Computed values

- strontium cadmium hydride (Sr2CdH6) [P-3m1, No. 164]: DFT-PBEsol harmonic average of the effective mass of holes over crystal directions 0.353 m_e, Hill-averaged shear modulus GH 35.92 GPa, polycrystalline Young's modulus (Hill) 87.30 GPa, elastic constant C11 96.35 GPa, elastic constant C12 28.10 GPa
- Cd2Zn4S3Se3 [P3m1, No. 156]: EV93 harmonic average of the effective mass of holes over crystal directions 0.503 m_e
- Cd4STe3 [P-43m, No. 215], lattice parameters set to Hg4STe3 values: DFT-PBEsol harmonic average of the effective mass of holes over crystal directions 0.131 m_e
- Sn4H8N2S2 [C2/c, No. 15], -1% isotropic strain within the (001) plane: DFT-r2SCAN harmonic average of the effective mass of holes over crystal directions 2.329 m_e
- TiSHCl [R3m, No. 160], +0.8% isotropic strain within the (0001) plane: TM harmonic average of the effective mass of holes over crystal directions 1.085 m_e
- In4AlP3As2 [Imm2]: DFT-r2SCAN harmonic average of the effective mass of holes over crystal directions 0.344 m_e, Hill-averaged shear modulus GH 35.08 GPa, polycrystalline Young's modulus (Hill) 89.73 GPa, VRH Poisson's ratio 0.279, calculated Vickers hardness (empirical relation) 5.297 GPa
- lutetium fluoride (LuF3) [P63/mmc, No. 194]: DFT (LDA) (remark: doubtful) harmonic average of the effective mass of holes over crystal directions 2.333 m_e
- TiCoBi [F-43m]: SCAN harmonic average of the effective mass of holes over crystal directions 0.594 m_e
- CuAl2PS2 [I-4m2, No. 119]: DFT-PBEsol harmonic average of the effective mass of holes over crystal directions 0.593 m_e
- titanium tin sulfide (TiSnS4) [I-4, No. 82]: DFT-PBEsol harmonic average of the effective mass of holes over crystal directions 0.775 m_e
- magnesium platinum oxide (MgPtO3) [P6322, No. 182]: DFT-HSE06 (remark: doubtful) harmonic average of the effective mass of holes over crystal directions 2.596 m_e
- Sr3PbO4 [Pm-3m]: DFT-PBEsol harmonic average of the effective mass of holes over crystal directions 0.159 m_e
- calcium bismuth titanium oxide (CaBi2TiO6) [R3, No. 146], under an applied pressure of 8 GPa: DFT-HSE06 (remark: doubtful) harmonic average of the effective mass of holes over crystal directions 1.653 m_e
- silver aluminum titanium oxide (AgAlTiO4) [I-4, No. 82]: DFT-r2SCAN harmonic average of the effective mass of holes over crystal directions 3.973 m_e
- double perovskite Cs2NaYbCl6, +2.4% isotropic strain within the (001) plane: DFT-HSE06 (remark: doubtful) harmonic average of the effective mass of holes over crystal directions 1.970 m_e
- Ag4La3SbO4S4 [I4mm]: DFT-PBEsol (remark: doubtful) harmonic average of the effective mass of holes over crystal directions 1.064 m_e